Calculations on the Te(C4H2O6)(OH)4²⁻ ion in water solution (octahedral, singlet, ligand bound by 2 alcohol O; ligand, in any protonation state: L-tartrate) with ωB97M-V/SMD//B3LYP-D4 with no outer waters yield an IAO net charge q(Te) of 2.77 e, an intrinsic atomic orbital charge on the L-tartrate ligand of -2.74 e, an IAO group charge averaged over the hydroxide ligands of -0.51 e and a q_IAO(most positive H) of 0.416 e.